| Crystal | System | Method | Remark | Isotropic part of the ¹¹⁵In hyperfine interaction [MHz] | Anisotropic ¹¹⁵In hyperfine interaction constant b (A∥ = a + 2b) [MHz] |
|---|---|---|---|---|---|
| c-In2O3 | nitrogen–tin defect pair (N_{O}–Sn_{In}), charge +1, spin 1/2, on the In site with 6 O at a mean 2.18 Å, about C1 symmetry, nucleus: In with 5 O at 2.16 to 2.23 Å and 1 N at 2.17 Å, 2.17 Å from the atom with the most spin | r2SCAN on HSE06 geometries | the isotropic part lacks core polarization | -170 | -1.28 |